DFT results

Ti15S28 (space group No. 155) by r²SCAN+rVV10 -> D_calc 3.19 g cm⁻³, ΔE vs. competing phases 20 meV/atom, cohesive energy E_c 5.25 eV atom⁻¹, electronic density of states at the Fermi level N(E_F) 0.45 per eV per atom
LuTiO3 (space group Cc) by r2SCAN -> D_calc 7.42 g cm⁻³, ΔE vs. competing phases 3 meV/atom, cohesive energy E_c 7.02 eV atom⁻¹
ScZrAgGa (space group F-43m) by r2SCAN -> D_calc 6.69 g cm⁻³, ΔE vs. competing phases 121 meV/atom, cohesive energy E_c 4.24 eV atom⁻¹, electronic density of states at the Fermi level N(E_F) 0.41 per eV per atom
alpha-cristobalite SiO2 (space group P41212) by r2SCAN -> D_calc 2.34 g cm⁻³, ΔE vs. competing phases 7 meV/atom, cohesive energy E_c 6.44 eV atom⁻¹ [observed: density = 2.3 g/cm³ (cristobalite, listed as specific gravity), cohesive energy = 1855.3 kJ/mol (α-cristobalite, 298 K, enthalpy of atomisation from thermochemical data)]
Ga4Zn3HgAs4Te4 (space group No. 6) by r²SCAN+rVV10 -> D_calc 5.97 g cm⁻³, ΔE vs. competing phases 44 meV/atom, cohesive energy E_c 2.91 eV atom⁻¹
Cd9Te7Se2 (space group No. 115) by r²SCAN+rVV10 -> D_calc 5.78 g cm⁻³, ΔE vs. competing phases 38 meV/atom, cohesive energy E_c 2.46 eV atom⁻¹
Cu2Sb-type manganese aluminum germanide by r2SCAN -> D_calc 5.76 g cm⁻³, ΔE vs. competing phases 20 meV/atom, cohesive energy E_c 3.76 eV atom⁻¹, electronic density of states at the Fermi level N(E_F) 0.31 per eV per atom [observed: density = 5.65 g/cm³ (tetragonal)]
Ti3O (space group No. 182) by r2SCAN -> D_calc 4.89 g cm⁻³, ΔE vs. competing phases 17 meV/atom, cohesive energy E_c 5.74 eV atom⁻¹, electronic density of states at the Fermi level N(E_F) 0.81 per eV per atom
Ti6MgC3O6 (space group No. 162) by r2SCAN -> D_calc 4.27 g cm⁻³, ΔE vs. competing phases 75 meV/atom, cohesive energy E_c 6.68 eV atom⁻¹, electronic density of states at the Fermi level N(E_F) 0.22 per eV per atom
Rh2BaB2 (space group No. 70) by r2SCAN -> D_calc 7.57 g cm⁻³, ΔE vs. competing phases 46 meV/atom, cohesive energy E_c 5.57 eV atom⁻¹, electronic density of states at the Fermi level N(E_F) 0.24 per eV per atom
Cu13O7 (space group No. 2) by r²SCAN+U -> D_calc 6.12 g cm⁻³, ΔE vs. competing phases 30 meV/atom, electronic density of states at the Fermi level N(E_F) 0.11 per eV per atom
AlB2-type TiU2 by r2SCAN -> D_calc 16.00 g cm⁻³, ΔE vs. competing phases -99 meV/atom, cohesive energy E_c 5.30 eV atom⁻¹, electronic density of states at the Fermi level N(E_F) 1.39 per eV per atom [observed: density = 15.2 g/cm³]
beta-NaFeO2-type zinc germanium dinitride by r2SCAN -> D_calc 6.05 g cm⁻³, ΔE vs. competing phases -231 meV/atom, cohesive energy E_c 4.04 eV atom⁻¹
Ge2Ru3O10 (space group Cmmm) by r2SCAN -> D_calc 6.68 g cm⁻³, ΔE vs. competing phases 38 meV/atom, cohesive energy E_c 5.08 eV atom⁻¹, electronic density of states at the Fermi level N(E_F) 0.25 per eV per atom
Ba3Ni17Ga10 (space group P-3m1) by r2SCAN -> D_calc 7.68 g cm⁻³, ΔE vs. competing phases 44 meV/atom, cohesive energy E_c 4.09 eV atom⁻¹, electronic density of states at the Fermi level N(E_F) 0.60 per eV per atom
rocksalt manganous oxide (space group No. 225) by r²SCAN+U -> D_calc 5.38 g cm⁻³ [observed: density = 5.36 g/cm³ (manganosite, specific gravity of mineral)]